Computed values

According to r2SCAN on HSE06 geometries, Pt substituting for Ga (Pt$_{Ga}$) in InGaZnO$_4$ in P2/m, No. 10 (Ga and Zn ordered in rows, charge +2, spin 1/2, about C1 symmetry, nucleus: Ga with 5 O at 1.85 to 2.17 Å, 3.45 Å from the atom with the most spin) (remark: the isotropic part lacks core polarization; in a test radical the isotropic part was over 25% off the all-electron value) has an isotropic hf interaction constant a of ⁶⁹Ga of 33.1 MHz and a Ga-69 dipolar hyperfine constant A$_{dip}$ (A∥ = A$_{iso}$ + 2A_dip) of 7.11 MHz.

At the HSE06 level, a nitrogen–gallium divacancy (V$_{N}$–V$_{Ga}$) in wurtzite GaN (charge +2, spin 1, about Cs symmetry, nucleus: Ga with 4 N at 1.93 to 1.95 Å, 1.93 Å from the atom with the most spin, mean of 2 alike) (remark: the isotropic part lacks core polarization) shows an isotropic hf interaction constant a of ⁶⁹Ga of -49.4 MHz and a Ga-69 dipolar hyperfine constant A$_{dip}$ (A∥ = A$_{iso}$ + 2A_dip) of 0.40 MHz.

According to DD-PBE0 on HSE06 geometries, the H-vacancy pair (H$_{i}$–V$_{Ga}$) in β-Ga$_2$O$_3$ (charge -1, spin 1/2, on the Ga site with 4 O at a mean 1.84 Å, about Cs symmetry, nucleus: Ga with 6 O at 1.92 to 2.09 Å, 1.98 Å from the atom with the most spin, mean of 2 alike) (remark: the isotropic part lacks core polarization) has an isotropic hf interaction constant a of ⁶⁹Ga of -84.5 MHz and a Ga-69 dipolar hyperfine constant A$_{dip}$ (A∥ = A$_{iso}$ + 2A_dip) of -0.73 MHz.

According to HSE06, the Ga-Ga pair (Ga$_{Si}$–Ga$_{Si}$) in diamond cubic Si (charge -1, spin 1/2, about D3d symmetry, nucleus: Ga with 3 Si at 2.38 Å and 1 Ga at 2.59 Å, part of the defect and with the most spin, mean of 2 alike) (remark: the isotropic part lacks core polarization) has an isotropic hf interaction constant a of ⁶⁹Ga of 46.4 MHz and a Ga-69 dipolar hyperfine constant A$_{dip}$ (A∥ = A$_{iso}$ + 2A_dip) of 80.4 MHz.

At the r2SCAN on HSE06 geometries level, the vacancy-N pair (V$_{Ga}$–N$_{As}$) in zinc-blende GaAs in F$\bar{4}$3m, No. 216 (charge -2, spin 1/2, about C1 symmetry, nucleus: Ga with 4 As at 2.47 to 2.50 Å, 5.77 Å from the atom with the most spin) (remark: the isotropic part lacks core polarization; in a test radical the isotropic part was over 25% off the all-electron value) shows an isotropic hf interaction constant a of ⁶⁹Ga of 41.1 MHz and a Ga-69 dipolar hyperfine constant A$_{dip}$ (A∥ = A$_{iso}$ + 2A_dip) of 10.6 MHz.

According to HSE06, a Ga-site vacancy (V$_{Ga}$) in zinc-blende GaP in F$\bar{4}$3m, No. 216 (charge -1, spin 1, about C3v symmetry, nucleus: Ga with 4 P at 2.36 to 2.39 Å, 2.36 Å from the atom with the most spin, mean of 6 alike) (remark: the isotropic part lacks core polarization) has an isotropic hf interaction constant a of ⁶⁹Ga of -10.8 MHz and a Ga-69 dipolar hyperfine constant A$_{dip}$ (A∥ = A$_{iso}$ + 2A_dip) of 2.92 MHz.